Calculated properties

- zinc-blende CdTe [F-43m], fluorine-vacancy pair (F_Te–Vac_Cd), charge -1: r²SCAN (remark: such values missed their lab check, which had only other elements) initial-state Cd 3d core-level binding-energy shift relative to the perfect crystal, averaged over 2 atoms 4.9 Å from the defect center -0.41 eV, initial-state Cd 3d core-level binding-energy shift relative to the perfect crystal, averaged over 2 atoms 5.0 Å from the defect center -0.39 eV, initial-state Te 3d core-level binding-energy shift relative to the perfect crystal, averaged over 2 atoms 5.2 Å from the defect center -0.16 eV, initial-state shift in Cd 3d core-electron binding energy (ΔCEBE) from its perfect-crystal value, for a single atom 6.2 Å from the defect center -0.43 eV, initial-state Cd 3d core-level binding-energy shift relative to the perfect crystal, averaged over 2 atoms 6.4 Å from the defect center -0.42 eV